Calculated properties

1. bare TiN(100) surface, surface Ti atom (bonded to 5 N, and to Cl of the adsorbate; 0.1 Å below the adsorbate-free surface's top heavy atom; one of 3 alike) beside intact adsorbed Si(nPr)Cl3, surface concentration Γ = 0.86 nm⁻²: PBEsol ΔSCF on r2SCAN+rVV10 geometries (remark: its lab check passed, but had no case like this; its calibration, in a metal, may not carry over; at best metastable, as a reacted form is lower; a bond of the surface opens) E_B(Ti 2p3/2) (E_F = 0, calibrated to one experimental line) 454.81 eV